Computed values

1. AuAg<sub>2</sub>InSn (Fmm2, no. 42): DFT-r2SCAN average nearest-neighbor distance around Sn (CN = 10) 3.219 Å